Computed values

Cd2SnO4 (space group Pbam) by HSE06, on the structure from r2SCAN, of the electrons alone, at long wavelengths → refractive index in HSE06 2.089, birefringence in HSE06 0.024
Co3Sn4 (space group C2/m) by r2SCAN, for the best-conducting or the mean polarisation (remark: above a zero of ε1 at 1.68 eV that is too damped to count) → energy of the lowest plasmon for the best-conducting or the mean polarisation 15.51 eV
tetragonal Hf2ZrGeO8 (space group I-42m) by r2SCAN, harmonic → lowest optical phonon at Γ (negative if imaginary) by r2SCAN 88 cm⁻¹, highest phonon at Γ without the LO shift by r2SCAN 768 cm⁻¹, lowest phonon among the waves that double the cell (negative if imaginary) by r2SCAN 21 cm⁻¹, most imaginary phonon (negative, or 0 if there is none) by r2SCAN 0 cm⁻¹, top of the phonon spectrum by r2SCAN 800 cm⁻¹, mean phonon frequency by r2SCAN 388 cm⁻¹
rhombohedral In3PTe3 (space group R3m) by HSE06 → computed band gap 1.62 eV
monoclinic Ba2MgCoV2F14 (space group C2/c) by r2SCAN+U (remark: the magnetic order is undecided) → largest atomic moment 2.64 μB, magnetisation 0.00 T, lead of parallel spins over the best other order -8 meV per magnetic atom
B19 MoIr by r2SCAN → density 16.24 g/cm³, energy above competing phases -69 meV/atom, cohesive energy 6.72 eV/atom, states at Fermi level 0.65 per eV per atom
triclinic Fe4Ni3 (space group P-1) by r2SCAN → net moment 1.91 μB/atom
zinc-blende CdSe (space group F-43m) by HSE06 → computed least direct gap 1.47 eV, computed band gap with spin-orbit coupling 1.34 eV, density 5.48 g/cm³, energy above competing phases -432 meV/atom; vs lab value: band gap 1.7 eV (zincblende, 300 K), band gap 1.7 eV (sphalerite, 300 K, direct), density 5.66 g/cm³ (zinc blende)